{"compound": "tetragonal TiTaN2 (titanium tantalum nitride)", "space_group": "I41/amd", "system": "nitrogen-vacancy-assisted migration of nitrogen-site cadmium, an ordered alloy", "method": "PBEsol on r²SCAN geometries", "remark": "not checked against measurements; activation energies built on it missed their lab check", "diffusion barrier along [010] [eV]": 2.69, "upper limit on the migration energy for diffusion in all three dimensions [eV]": 2.75, "highest saddle-point energy for solute jumps, relative to the most stable solute–vacancy pair [eV]": 1.71}
{"compound": "cubic RuAl (ruthenium monoaluminide)", "space_group": "Pm-3m", "system": "vacancy-mediated migration of osmium, on Ru's site, paired with a vacancy of Ru", "method": "optB86b-vdW on r²SCAN geometries", "remark": "not checked against measurements; activation energies built on it missed their lab check", "migration energy for three-dimensional diffusion [eV]": 2.47, "highest saddle-point energy for solute jumps, relative to the most stable solute–vacancy pair [eV]": 2.47}
{"compound": "diffusion of the pair of substitutional Ta and a vacancy on Ni sites along the Σ3 (112)[1-10] symmetric tilt grain boundary in CsCl-type NiAl", "method": "RPBE", "remark": "not checked against measurements; a path might leave an antisite behind; a lower path may exist", "diffusion barrier along [1-10] [eV]": 2.51, "diffusion barrier along [11-1] [eV]": 2.65, "lowest-direction migration energy relative to bulk [eV]": 0.14, "migration barrier in the easiest direction minus the bulk's, plus the segregation energy [eV]": -0.69}
{"compound": "ScAl", "space_group": "Pm-3m", "system": "Sb migration by the vacancy mechanism, on Sc's site, paired with a vacancy of Sc", "method": "PBEsol on r²SCAN geometries", "remark": "not checked against measurements; the whole cell distorts, so it may depend on the cell's size; an upper bound; activation energies built on it missed their lab check", "migration energy for three-dimensional diffusion [eV]": 1.52, "highest saddle-point energy for solute jumps, relative to the most stable solute–vacancy pair [eV]": 1.26}